Computed values

beta-Pb3(PO4)2 [R-3m]; r2SCAN+rVV10; valence-band separation E_v1 − E_v2 0.66 eV
Ag2MgSnSe4 [I-4]; r2SCAN+rVV10; valence-band separation E_v1 − E_v2 0.10 eV
CsK3Au4 [R-3m]; r²SCAN; valence-band separation E_v1 − E_v2 2.13 eV
Ag2GeBr4 [Fdd2]; r2SCAN+rVV10; valence-band separation E_v1 − E_v2 0.00 eV
SnICl [Pnma]; r2SCAN+rVV10; valence-band separation E_v1 − E_v2 0.00 eV
CaCrO4 [Cmcm]; r²SCAN; valence-band separation E_v1 − E_v2 0.00 eV
CsNaPtAs2 [Cmcm]; r2SCAN+rVV10; valence-band separation E_v1 − E_v2 1.15 eV
RbYCuBr5 [C2/c]; r2SCAN+rVV10; valence-band separation E_v1 − E_v2 0.00 eV
Tl3NbSe2S2 [Fmm2]; r2SCAN+rVV10; valence-band separation E_v1 − E_v2 0.42 eV
Ra2Sn [Fm-3m]; r²SCAN; valence-band separation E_v1 − E_v2 0.00 eV
Pb2PtO6 [Pnnm]; r²SCAN; valence-band separation E_v1 − E_v2 0.00 eV
CaLaAgS3 [Cmcm]; r²SCAN; valence-band separation E_v1 − E_v2 0.04 eV
HfSe4Br2Cl4 [P-1]; r2SCAN+rVV10; valence-band separation E_v1 − E_v2 0.03 eV
Zn2As2O7 [C2/c]; r²SCAN; valence-band separation E_v1 − E_v2 0.21 eV
CsHSO4 [P21/m]; r²SCAN; valence-band separation E_v1 − E_v2 0.00 eV
Ba2SiP2 [P2_1/c]; r2SCAN+rVV10; valence-band separation E_v1 − E_v2 0.29 eV